ScCo6InN2 in P4/mmm; r²SCAN (remark: doubtful: it includes the strain energy of another functional's geometry); energy of formation -0.17 eV per atom
CdZnSeTe in P3m1, biaxially strained by +1.5% in the (101̄0) plane; PET-OMat-S (machine-learned potential); volume 30.2 Å³ per atom
Y₈O₈STe₃ in P4/mmm, under 4 GPa; PBE0@PBE; theoretical smallest direct gap 3.425 eV
FeAs₂CrP₆ in C2/c; PBE; energy of formation -0.20 eV per atom
SnPBr in P3m1; PBE+D3(BJ); hole mass (harmonic mean over directions) 0.479 m_e
MnPTe₃, ultrathin sheet, both in-plane lattice constants changed by +3%; PBE; net moment 0.31 μB per atom
Na₂Bi₂S₃Se in Imm2; LDA; volume 23.1 Å³ per atom
MoTiC₂ in P6₃mc, under 6 GPa; PBE (remark: doubtful: the k-mesh, or the interpolation on it, may be too coarse); density of states at the Fermi level 0.498 states/eV per atom